DFT results

Q: What does DFT (LDA) give for MgSn2Br6 (space group P-31m)?
A: The bulk modulus B0 is 37 GPa.